optB88-vdW//rev-vdW-DF2 gives CCHCO adsorbed on the Ru(0001) surface (remark: the same calculation in rev-vdW-DF2 missed its lab check) a formation energy (gas-phase references: CH4, H2O, H2) of 3.17 eV.